Compound	Symmetry	System	Theory	Remark	Result
Y-doped monoclinic Hf0.5Zr0.5O2 (P21/c) with Y on 12.5% of cation sites and charge-compensating vacancies on 3.12% of O sites	-	clamped to the polar phase's (111) plane at +2% biaxial strain, in its own lowest orientation, one quasi-random Hf14Zr14Y4O62 cell	r2SCAN+rVV10	-	effective coordination number of O 3.3; mean bond length of O 2.135 Å
S substituting for Ru at the Σ3 (112)[1-10] symmetric tilt grain boundary in CsCl-type RuAl	-	4.59 solute atoms per nm²	PBEsol + Landauer transport	the same calculation in r2SCAN missed its lab check on pure metals' clean boundaries; the solute changed the boundary's structure; may not be converged	specific resistance added to the clean boundary's 1.27 fΩ m²; specific resistance 1.90 fΩ m²; mean electron reflection probability 72.2 %; Landauer conductance per area 0.3806 ×10¹⁵ S/m²
non-crystalline In-Ga oxide of metal composition In:Ga = 1:5	-	O atom (bonded to 3 Ga; 3.36 Å from the defect) at interstitial H (charge +1; as a hydroxyl; nearest metals Ga at 2.3 Å, Ga at 2.6 Å, Ga at 2.6 Å, Ga at 2.7 Å and Ga at 2.9 Å)	r2SCAN	not checked against measurements; a learned potential made the glass; without the cell's charged background, about 0.2 eV higher per unit of positive charge; with the core hole its sign may differ	initial-state O 1s binding-energy shift (relative to its element's mean in the defect-free film) 0.30 eV; initial-state O 1s binding-energy shift (relative to the same atom without the defect) -0.03 eV
gas-phase reaction SnH3(iBu) → SnH2 + isobutane	-	-	CCSD(T)//PBE0-D3(BJ)	not checked against measurements	reaction enthalpy at 298 K 52.0 kJ/mol
perovskite SrTiO3 with 1 W for Ti and 1 Sr vacancy in 4 formula units	-	lowest arrangement found, stress-free, space group P1, pseudocubic axes a ≤ b ≤ c, single domain at 0 K and fixed strain	PBEsol	the same calculation in r2SCAN+rVV10 missed its lab check; the cell is polar, so this may be a frozen ferroelectric's response; omits the quantum motion that keeps real SrTiO3 non-polar	permittivity between fields of ±1 MV/cm (along a) 169; polarization induced by 1 MV/cm (along a, in the stiffer sense) 12.32 μC/cm²; energy density stored at 1 MV/cm (along a, in the stiffer sense) 5.19 J/cm³; polarization induced by 1 MV/cm (along a, in the softer sense) 17.39 μC/cm²; energy density stored at 1 MV/cm (along a, in the softer sense) 7.36 J/cm³
amorphous In-Ga-Zn oxide (In:Ga:Zn = 1:3:2)	-	O atom (neighbours Ga at 1.80 Å (which has 4 O), Ga at 1.83 Å (4 O), Ga at 2.01 Å (5 O); 2.87 Å from the defect) at an O vacancy holding two H (charge 0; as two H on metals; the missing O was bonded to 2 Ga and 1 Zn; nearest metals Ga at 1.9 Å, Ga at 2.0 Å, Zn at 2.2 Å, Ga at 3.1 Å and Ga at 3.2 Å)	r2SCAN	such values missed their lab check; a learned potential made the glass	quadrupole coupling C_Q of ¹⁷O 4.97 MHz; field-gradient asymmetry η 0.20
H-decorated N dangling bond at an Si–N–Si site close to the Si3N4-on-Si(001) interface	-	4.1 Å into the amorphous Si3N4 from interface 2	HSE06	one site in one model; a lower structure may be missing; not checked against measurements	passivation reaction energy (negative if exothermic) exchanging atoms with H2 molecules (Fermi level at mid-gap of Si) -1.49 eV
bare TiN(100)	-	reaction Hthd → C11H19O2* + H* (by C-H scission, with the H going to the surface's N; Hthd = 2,2,6,6-tetramethyl-3,5-heptanedione (enol)), 1.78 nm² cell	rev-vdW-DF2//r2SCAN+rVV10	not checked against measurements	reaction energy (from the separated reactants to the adsorbed products) 0.09 eV
gas-phase reaction HF + Si(NH2)4 → NH3 + SiF(NH2)3	-	second reactant: a molecular model of an amino group; surface modeled: silicon nitride	r2SCAN-D4//ωB97X-D3(BJ)	not checked against measurements; part of the path wasn't followed, so the barrier may be higher	activation enthalpy at 298 K (from separated reactants, singlet path) -11.2 kJ/mol
dipolar dissociation (DD) channel e⁻ + GeF2Br → F⁻ + [GeFBr]⁺ + e⁻ (gas phase)	-	-	r2SCAN-D4//ωB97X-D3(BJ)	not checked against measurements	thermochemical threshold energy at 0 K 10.25 eV
rutile TiO2 with 1 Zr for Ti in 8 formula units	-	(101) film clamped to the lattice of SnO2, space group P1, the ideal rutile cell's axes	LDA	not checked against measurements; for one orientation of the dopants; undoped rutile TiO2 comes out much too soft; includes local shifts around the defects	mean polar displacement of Ti along a 0.025 Å; mean polar displacement of Ti along b 0.024 Å; mean polar displacement of Ti along c 0.010 Å
carbon-bridged OSG (SiCOH) with bridging CH2:O = 1:3 (model Si32C16O48H32)	-	reaction Si-O + H2 → Si-H + H-O of one molecule with one Si-O bond, at one 1.62 Å bond picked as typical, with the attacked Si bonded to 3 O and 1 C, and the leaving O to 2 Si at an angle of 138° to the bond	transition-state theory on r2SCAN+rVV10	not checked against measurements; the glass is a bond-switching model; may be several orders of magnitude too high; no tunnelling or back reaction	log10 of the rate constant in s⁻¹ (once the molecule is beside the bond, 25 °C) -38.4; log10 of the rate per bond in s⁻¹ (in equilibrium with the gas at 1 bar, 25 °C) -43.5
Si-Si oxidation step for Si in HCl/H2O2/H2O solution (cluster model: SiH(SiH3)2-SiH3)	-	3 further explicit waters, etchant at 1 mol/L, its parts already together, one-step oxidation	LC-ωPBE-D3(BJ)/SMD//B3LYP-D4	this method missed its lab check	Gibbs energy barrier at 25 °C (largest rise from the reactants or any minimum reached first) 166.5 kJ/mol; log10 of the Eyring rate per bond in s⁻¹ (25 °C, 1 mol/L of preassociated etchant) -16.4
wz-AlN:Zn,Ti with 16.7% Zn and 16.7% Ti as percentages of all cation sites	-	stress-free, one quasi-random Al32Zn8Ti8N48 cell, uniform polarization reversal through the layered hexagonal structure	r2SCAN+rVV10	-	mean travel of the anions relative to the cations 1.173 Å; effective charge of an anion over its travel -2.99 e
disordered RuO2 layer on Ru(0001), with 3.8 OH per nm² (a model of ruthenium's native oxide)	-	reaction O-H* + HfCl4 → O-HfCl3* + HCl at a full inhibitor layer of (dimethylamino)trimethylsilane (bound by SiMe3(NMe2) + H* → SiC3H9* + C2H7N; 2.5 per nm²), 1.57 nm² cell	r2SCAN+rVV10	not checked against measurements; one patch of a glass that a learned potential made; other bonds change too; the inhibitors move aside, over an unknown barrier	reaction energy (from the separated reactants to the separated products) -1.16 eV
a-InGaZnO4	-	O atom (bonded to 2 In and 1 Zn at 1.95 to 2.12 Å), defect-free, quenched sample 2	r2SCAN	such values missed their lab check; a learned potential made the glass	quadrupole coupling C_Q of ¹⁷O 4.65 MHz; field-gradient asymmetry η 0.52
N-vacancy defect near the interface between SiO2 and GaN(1-100)	-	3.4 Å into the GaN from interface 2, at a site bonded to 4 Ga	HISS	one site in one model; the same calculation in HSE06 missed its lab check	effective correlation energy U (charge +2) -0.10 eV; effective correlation energy U (charge +1) 2.59 eV; effective correlation energy U (charge 0) 0.12 eV
bare C54-TiSi2(001)	-	HfCl4 adsorbed on a full inhibitor layer of aniline (bound by aniline → C6H6N* + H*; 4.5 per nm²), less one molecule per cell,, 1.57 nm² cell, gas at 10 Pa	transition-state theory on optB88-vdW//r2SCAN+rVV10	not checked against measurements; the slab has a lower form; with estimated vibrations	log10 of the equilibrium fractional coverage by the intact molecule, ignoring reactions (250 °C) -6.7
electron-induced ion-pair dissociation of gaseous WCl5(AsH3) into AsH3⁺ and WCl5⁻	-	-	B2GP-PLYP-D3(BJ)//ωB97X-D3(BJ)	not checked against measurements	thermochemical threshold energy at 0 K 7.08 eV
elementary step cyclo[C(C(CH3)2)CHCHC(CH3)(O)CHCH]* + O* -> cyclo[C(C(CH2)(CH3))CHCHC(CH3)(O)CHCH]* + OH* on the Ru(10-11) surface	-	-	rev-vdW-DF2	this method missed its lab check	activation barrier from the separately adsorbed reactants 1.30 eV
amorphous In-Ga-Zn-O (In:Ga:Zn = 3:1:2)	-	O atom (neighbours Zn at 2.12 Å (which has 5 O), In at 2.14 Å (6 O), In at 2.23 Å (4 O), In at 2.25 Å (6 O); 3.32 Å from the defect) at an O vacancy (charge +1; the missing O was bonded to 2 In, 1 Ga and 1 Zn; nearest metals In at 1.7 Å, In at 1.9 Å, Ga at 2.2 Å, Zn at 3.0 Å and Ga at 3.4 Å)	LAK on r2SCAN geometries	not checked against measurements; a learned potential made the glass; it may ionize in a larger cell; this form is never the stable one in HSE06	isotropic ¹⁷O hyperfine coupling -41.9 MHz; principal ¹⁷O hyperfine value (smallest in size) -33.1 MHz; principal ¹⁷O hyperfine value (middle in size) -33.6 MHz; principal ¹⁷O hyperfine value (largest in size) -58.9 MHz
anatase TiO2:Sc (4 Sc replacing Ti, 2 O vacancies, 8-formula-unit cell)	-	lowest arrangement found, stress-free, space group C2/m, the ideal anatase cell's axes a ≤ b	PBEsol on r2SCAN+rVV10 geometries	not checked against measurements; the anatase cell is partly reconstructed	mean Born effective charge of Sc along a 4.09 e; mean Born effective charge of Sc along b 4.00 e; mean Born effective charge of Sc along c 4.11 e; mean Born effective charge of Ti along a 4.34 e; mean Born effective charge of Ti along b 4.91 e; mean Born effective charge of Ti along c 5.33 e
NiAl	Pm-3m	Rh migration by the vacancy mechanism, on Ni's site, paired with a vacancy of Ni	r2SCAN	not checked against measurements	solute-vacancy binding energy (positive if they attract) 0.03 eV
HfO2	Pca21	N on O's site next to Si on Hf's site, in its lowest form at each charge	DD-r2SCAN	not checked against measurements	relaxation volume (charge +1, Fermi level at the valence band top) 1.8 Å³; relaxation volume (charge +1, Fermi level at the conduction band bottom) 3.6 Å³; slope of the formation energy with tensile biaxial strain in the (001) plane (charge +1, Fermi level at the valence band top) 27 meV/%; slope of the formation energy with tensile strain under uniaxial stress along [100] (charge +1, Fermi level at the valence band top) -16 meV/%
amorphous In-Ga-Zn-O (In:Ga:Zn = 1:1:2)	-	O atom (bonded to 1 In, 1 Ga and 2 Zn at 1.82 to 2.27 Å), defect-free, quenched sample 4	HSE06 on r2SCAN geometries	such values missed their lab check; a learned potential made the glass	quadrupole coupling C_Q of ¹⁷O 3.29 MHz
bare amorphous Al2O3 surface	-	reaction Al* + 3 HCl(g) + PMe3(g) → Al vacancy holding 3 H + AlCl3(PMe3)(g) at a top Al atom (originally bonded to 3 O), 1.11 nm² cell	r2SCAN+rVV10	not checked against measurements; one patch of a glass that a learned potential made	overall reaction energy per atom removed -3.78 eV
non-crystalline In-Zn oxide of metal composition In:Zn = 1:1	-	O atom (bonded to 3 In; 3.43 Å from the defect) at interstitial H (charge -1; as a hydroxyl; nearest metals In at 2.7 Å, In at 2.7 Å, In at 2.9 Å, In at 3.1 Å and Zn at 3.1 Å)	HSE06 on r2SCAN geometries	such values missed their lab check; a learned potential made the glass; it may ionize in a larger cell; metals trap two of the electrons, and in HSE06 such forms are almost never as stable as charge +1; includes a lasting rearrangement of the glass	quadrupole coupling C_Q of ¹⁷O 5.60 MHz
substitutional F on the O site in freestanding SnO monolayer	-	-	r2SCAN+rVV10	such values missed their lab check	transition level above valence band (-1/-2) 3.82 eV; transition level below conduction band (-1/-2) -0.40 eV; transition level relative to the vacuum level (-1/-2) -2.03 eV
gas-phase dissociative electron attachment e⁻ + Ru(Me-amd)2(CO) → Ru(Me-amd)(CO) + Me-amd⁻	-	Me-amd: N,N'-dimethylacetamidinato	B2GP-PLYP-D3(BJ)//ωB97X-D3(BJ)	not checked against measurements	thermochemical threshold energy at 0 K 2.07 eV
(001) facet of θ-CuAl2, Al-terminated, with adsorbed CO	-	1.46 nm² cell	rev-vdW-DF2	not checked against measurements; the surface itself rearranges; lies above a mixture of thinner and denser layers in rev-vdW-DF2	mean adsorption energy per adsorbate (negative if bound) (2.7 per nm²) -0.92 eV; mean adsorption energy per adsorbate (negative if bound) (9.6 per nm²) -0.80 eV; mean adsorption energy per adsorbate (negative if bound) (16.4 per nm²) -0.50 eV
gallium-doped wurtzite Al0.67Sc0.33N (33.3% of cation sites)	-	stress-free, one quasi-random Sc16Al16Ga16N48 cell, lowest unconstrained path found for polarization reversal in 48 formula units	HSE06 on r2SCAN+rVV10 geometries	-	calculated band gap (at the transition state) 3.83 eV
SiGe	F-43m	recoiling Si atom, bonded to 4 Ge, 144-atom cell at 0 K, kicked along [1 1 0.17], 28° from pointing at a bonded neighbour, on a line that passes 0.5 Å from the Si atom 3.9 Å ahead	r2SCAN molecular dynamics	-	farthest excursion of the struck atom (after a recoil of 20.6 eV) 5.28 Å; farthest excursion of the struck atom (after a recoil of 22.6 eV) 5.42 Å; farthest excursion of the struck atom (after a recoil of 24.8 eV) 5.81 Å; farthest excursion of the struck atom (after a recoil of 29.7 eV) 5.84 Å; farthest excursion of the struck atom (after a recoil of 35.7 eV) 5.94 Å; farthest excursion of the struck atom (after a recoil of 39.1 eV) 7.72 Å